First-principles data

## 4H-silicon carbide, Ge incorporated on the C sublattice (Ge$_\text{C}$), polytype 4H, site C_h, q = +1, unpaired electrons: 1, N$_{def}$ = 1E20 cm^-3, carrier scattering excluded, direction-averaged
r2SCAN + T-matrix and Boltzmann transport results
remark: this method missed its lab check on dopants that give free carriers; the defect's scattering is probably a little low; leaves out scattering by the defect's spin or reorientation; rough, as its electronic state depends on the k-points
relative decrease in lattice thermal conductivity κ$_{L}$ at 300 K: 65 %
defect contribution to the thermal resistivity at 300 K: 4.4 m K/kW

## wurtzite beryllium oxide, In incorporated on the Be sublattice (In$_\text{Be}$), charge state -1, free-carrier scattering neglected, defect concentration 1 × 10²⁰ cm⁻³, directionally averaged
HSE06 (partly with r2SCAN force constants) + T-matrix and Boltzmann transport results
remark: the same calculation in r2SCAN missed its lab check on dopants that give free carriers; the defect's scattering is probably a little low; from a small supercell, whose images affect the defect strongly
relative decrease in lattice thermal conductivity κ$_{L}$ at 300 K: 72 %
defect contribution to the thermal resistivity at 300 K: 6.7 m K/kW

## alpha-gallium oxide, Sn incorporated on the Ga sublattice (Sn$_\text{Ga}$), charge state +1, free-carrier scattering neglected, defect concentration 1 × 10²⁰ cm⁻³, directionally averaged
HSE06 (partly with r2SCAN force constants) + T-matrix and Boltzmann transport results
remark: the same calculation in r2SCAN missed its lab check on dopants that give free carriers; the defect's scattering is probably a little low
relative decrease in lattice thermal conductivity κ$_{L}$ at 300 K: 3.5 %
defect contribution to the thermal resistivity at 300 K: 2.5 m K/kW

## silicon, Pb substitutional (Pb$_\text{Si}$), electrically neutral, 1x10^20 defects/cc
HSE06 (partly with r2SCAN force constants) + T-matrix and Boltzmann transport results
remark: the same calculation in r2SCAN missed its lab check
relative decrease in lattice thermal conductivity κ$_{L}$ at 300 K: 64 %
defect contribution to the thermal resistivity at 300 K: 10 m K/kW

## cubic boron arsenide, C incorporated on the B sublattice (C$_\text{B}$), charge state +1, free-carrier scattering neglected, defect concentration 1 × 10²⁰ cm⁻³
r2SCAN + T-matrix and Boltzmann transport results
remark: this method missed its lab check on dopants that give free carriers
relative decrease in lattice thermal conductivity κ$_{L}$ at 300 K: 53 %
defect contribution to the thermal resistivity at 300 K: 0.77 m K/kW

## rhombohedral indium gallium zinc oxide [R3m], Ge incorporated on the Zn sublattice (Ge$_\text{Zn}$), ordered structure, charge state +2, phonon-carrier scattering neglected, defect concentration 1×10²⁰ cm⁻³, directionally averaged
PBEsol (partly with r2SCAN force constants) + T-matrix and Boltzmann transport results
remark: the same calculation in r2SCAN missed its lab check on dopants that give free carriers; the defect's scattering is probably a little low; the real, disordered material conducts heat much less well; probably a little high, from the phonon mesh
relative decrease in lattice thermal conductivity κ$_{L}$ at 300 K: 14 %
defect contribution to the thermal resistivity at 300 K: 6.9 m K/kW

## aluminum nitride, Gd incorporated on the Al sublattice (Gd$_\text{Al}$), neutral defects, 1 × 10²⁰ cm⁻³, directionally averaged
r2SCAN + T-matrix and Boltzmann transport results
remark: this method missed its lab check
relative decrease in lattice thermal conductivity κ$_{L}$ at 300 K: 67 %
defect contribution to the thermal resistivity at 300 K: 5.9 m K/kW

## indium phosphide, F incorporated on the P sublattice (F$_\text{P}$), uncharged, F shifted off its lattice site, akin to an interstitial next to a vacancy, 1E20 defects per cm³
HSE06 (partly with r2SCAN force constants) + T-matrix and Boltzmann transport results
remark: the same calculation in r2SCAN missed its lab check; rough, as an atom is too loosely held to be harmonic
relative decrease in lattice thermal conductivity κ$_{L}$ at 300 K: 76 %
defect contribution to the thermal resistivity at 300 K: 45 m K/kW

## BN [F-43m], Si on B's site, charge +1, no free-carrier scattering, 1e20 defects/cm³
PBEsol (partly with r2SCAN force constants) + T-matrix and Boltzmann transport results
remark: the same calculation in r2SCAN missed its lab check on dopants that give free carriers; the defect's scattering is probably a little low
relative decrease in lattice thermal conductivity κ$_{L}$ at 300 K: 40 %
defect contribution to the thermal resistivity at 300 K: 0.76 m K/kW

## zinc-blende GeSi [F-43m], vacancy on Ge's site, ordered model, charge +2, no free-carrier scattering, 1e20 defects/cm³
HSE06 (partly with r2SCAN force constants) + T-matrix and Boltzmann transport results
remark: the same calculation in r2SCAN missed its lab check on dopants that give free carriers; from a small supercell, whose images affect the defect strongly; the real, disordered material conducts heat much less well; a lower structure may have been missed; this charge state may not be the stable one; rough, as an atom is too loosely held to be harmonic
relative decrease in lattice thermal conductivity κ$_{L}$ at 300 K: 83 %
defect contribution to the thermal resistivity at 300 K: 37 m K/kW

## zinc-blende GaP [F-43m], B on Ga's site, neutral, 1e20 defects/cm³
r2SCAN + T-matrix and Boltzmann transport results
remark: this method missed its lab check
relative decrease in lattice thermal conductivity κ$_{L}$ at 300 K: 41 %
defect contribution to the thermal resistivity at 300 K: 6.8 m K/kW

## aluminum arsenide, Ta incorporated on the Al sublattice (Ta$_\text{Al}$), neutral charge state, spin moment 2 μ$_{B}$, defect density 1×10²⁰ cm⁻³
PBEsol (partly with r2SCAN force constants) + T-matrix and Boltzmann transport results
remark: the same calculation in r2SCAN missed its lab check; leaves out scattering by the defect's spin or reorientation
relative decrease in lattice thermal conductivity κ$_{L}$ at 300 K: 65 %
defect contribution to the thermal resistivity at 300 K: 26 m K/kW

## bixbyite indium oxide [Ia$\bar{3}$], Sb incorporated on the In sublattice (Sb$_\text{In}$), S$_{6}$ site of the In sublattice, net charge +2, 1x10^20 defects per cm^3, ignoring scattering by free electrons and holes
r2SCAN + T-matrix and Boltzmann transport results
remark: this method missed its lab check on dopants that give free carriers; the defect's scattering is probably a little low
relative decrease in lattice thermal conductivity κ$_{L}$ at 300 K: 4.5 %
defect contribution to the thermal resistivity at 300 K: 3.5 m K/kW

## rutile tin dioxide [P4$_{2}$/mnm], F incorporated on the O sublattice (F$_\text{O}$), charge state +1, free-carrier scattering neglected, defect concentration 1 × 10²⁰ cm⁻³, directionally averaged
r2SCAN + T-matrix and Boltzmann transport results
remark: this method missed its lab check on dopants that give free carriers; the defect's scattering is probably a little low
relative decrease in lattice thermal conductivity κ$_{L}$ at 300 K: 8.7 %
defect contribution to the thermal resistivity at 300 K: 2.0 m K/kW

## cubic carbon [Fd$\bar{3}$m], Fe substitutional (Fe$_\text{C}$), electrically neutral, 1x10^20 defects/cc
PBEsol (partly with r2SCAN force constants) + T-matrix and Boltzmann transport results
remark: the same calculation in r2SCAN missed its lab check; from a small supercell, whose images affect the defect strongly
relative decrease in lattice thermal conductivity κ$_{L}$ at 300 K: 73 %
defect contribution to the thermal resistivity at 300 K: 1.2 m K/kW

## MgO [Fm-3m], Na on Mg's site, charge -1, no free-carrier scattering, 1e20 defects/cm³
r2SCAN + T-matrix and Boltzmann transport results
remark: this method missed its lab check on dopants that give free carriers; the defect's scattering is probably a little low
relative decrease in lattice thermal conductivity κ$_{L}$ at 300 K: 6.8 %
defect contribution to the thermal resistivity at 300 K: 1.4 m K/kW

## zinc-blende InAs [F-43m], Hf on In's site, charge +1, no free-carrier scattering, 1e20 defects/cm³
r2SCAN + T-matrix and Boltzmann transport results
remark: this method missed its lab check on dopants that give free carriers; the defect's scattering is probably a little low; the host's gap nearly or wholly closes in this functional
relative decrease in lattice thermal conductivity κ$_{L}$ at 300 K: 33 %
defect contribution to the thermal resistivity at 300 K: 21 m K/kW

## zinc-blende boron phosphide [F$\bar{4}$3m], In incorporated on the B sublattice (In$_\text{B}$), electrically neutral, 1x10^20 defects/cc
PBEsol (partly with r2SCAN force constants) + T-matrix and Boltzmann transport results
remark: the same calculation in r2SCAN missed its lab check; from a small supercell, whose images affect the defect strongly
relative decrease in lattice thermal conductivity κ$_{L}$ at 300 K: 72 %
defect contribution to the thermal resistivity at 300 K: 5.2 m K/kW

## alpha-Al2O3 [R-3c], Be on Al's site, charge -1, Be relaxed off the site, no free-carrier scattering, 1e20 defects/cm³, averaged over directions
PBEsol (partly with r2SCAN force constants) + T-matrix and Boltzmann transport results
remark: the same calculation in r2SCAN missed its lab check on dopants that give free carriers; the defect's scattering is probably a little low
relative decrease in lattice thermal conductivity κ$_{L}$ at 300 K: 13 %
defect contribution to the thermal resistivity at 300 K: 4.2 m K/kW

## B3 aluminum phosphide, Mg incorporated on the Al sublattice (Mg$_\text{Al}$), charge state -1, free-carrier scattering neglected, defect concentration 1 × 10²⁰ cm⁻³
PBEsol (partly with r2SCAN force constants) + T-matrix and Boltzmann transport results
remark: the same calculation in r2SCAN missed its lab check on dopants that give free carriers; the defect's scattering is probably a little low
relative decrease in lattice thermal conductivity κ$_{L}$ at 300 K: 25 %
defect contribution to the thermal resistivity at 300 K: 4.1 m K/kW

## gallium nitride, V_Ga, charge state -3, free-carrier scattering neglected, defect concentration 1 × 10²⁰ cm⁻³, directionally averaged
HSE06 (partly with r2SCAN force constants) + T-matrix and Boltzmann transport results
remark: the same calculation in r2SCAN missed its lab check on dopants that give free carriers; the defect's scattering is probably a little low; a lower structure may have been missed; this charge state may not be the stable one
relative decrease in lattice thermal conductivity κ$_{L}$ at 300 K: 61 %
defect contribution to the thermal resistivity at 300 K: 6.6 m K/kW

## gallium arsenide, Ge incorporated on the As sublattice (Ge$_\text{As}$), charge state -1, free-carrier scattering neglected, defect concentration 1 × 10²⁰ cm⁻³
PBEsol (partly with r2SCAN force constants) + T-matrix and Boltzmann transport results
remark: the same calculation in r2SCAN missed its lab check on dopants that give free carriers; the defect's scattering is probably a little low; the change in the bonds probably reaches beyond the atoms calculated
relative decrease in lattice thermal conductivity κ$_{L}$ at 300 K: 7.3 %
defect contribution to the thermal resistivity at 300 K: 2.2 m K/kW

## monoclinic zirconia [P2$_{1}$/c], H interstitial defect (H$_\text{i}$), charge state +1, free-carrier scattering neglected, defect concentration 1 × 10²⁰ cm⁻³, directionally averaged
HSE06 (partly with r2SCAN force constants) + T-matrix and Boltzmann transport results
remark: the same calculation in r2SCAN missed its lab check on dopants that give free carriers; the defect's scattering is probably a little low; the host's anharmonic force constants fit less well than usual
relative decrease in lattice thermal conductivity κ$_{L}$ at 300 K: 3.2 %
defect contribution to the thermal resistivity at 300 K: 2.9 m K/kW

## beta-Si3N4 [P63/m], P on N's site, 6h N site, charge +1, 1 unpaired electron, no free-carrier scattering, 1e20 defects/cm³, averaged over directions
r2SCAN + T-matrix and Boltzmann transport results
remark: this method missed its lab check on dopants that give free carriers; the defect's scattering is probably a little low; leaves out scattering by the defect's spin or reorientation; this method makes the pure crystal's conductivity far too high; a defect's relative effect may be much too large
relative decrease in lattice thermal conductivity κ$_{L}$ at 300 K: 62 %